{"compound": "unsupported (110) nanosheet comprising 8 cationic layers of m-ZrO2 (P21/c)", "system": "pristine surfaces, ε_biaxial = -1.5%", "method": "r2SCAN on r2SCAN+rVV10 geometries", "remark": "not checked against measurements", "surface energy per unit area (mean of both faces, relative to the equally strained crystal) [J/m2]": 1.56, "formation energy from unstrained monoclinic (P21/c) bulk [meV per cation]": 479.0, "E_bulk(parent crystal, same strain) − E_bulk(monoclinic P21/c, unstrained) [meV per cation]": 23.3, "unsigned vacuum potential jump ΔV_vac between opposite faces [eV]": 0.00}
{"compound": "a free-standing (100) film of 8 cation layers cut from tetragonal (P42/nmc) HfO2", "system": "indexed on a 3.6 × 3.6 × 5.2 Å cell, with 1 HF taken up on each face per 37 Å² cell", "method": "r2SCAN+rVV10", "remark": "not checked against measurements; it may have no barrier to the lower form; only metastable", "surface energy per unit area (mean of both faces, relative to the crystal and free HF at 0 K) [J/m2]": 0.69, "excess energy over the bulk monoclinic (P21/c) polymorph and free HF molecules at 0 K [meV per cation]": 325.6, "relative energy (vs. this slab's lowest-energy structure found) [meV per cation]": 15}